rev-vdW-DF2//r2SCAN+rVV10 gives Ta(NMe2)5 adsorbed on Si(100)-(2×1), with one Cl on each dimer atom (coverage 0.85 × 10¹⁴ cm⁻², molecular state) (remark: not checked against measurements; the gap nearly closes, so it's sensitive to the cell and method) an Ead (negative values indicate attraction to the surface) of -0.64 eV.
rev-vdW-DF2//r2SCAN+rVV10 gives GeH4 adsorbed on α-cristobalite SiO2(101) with 4.9 Si-CH3 per nm² (coverage 0.61 per nm², intact) (remark: not checked against measurements) an Ead (negative values indicate attraction to the surface) of -0.15 eV.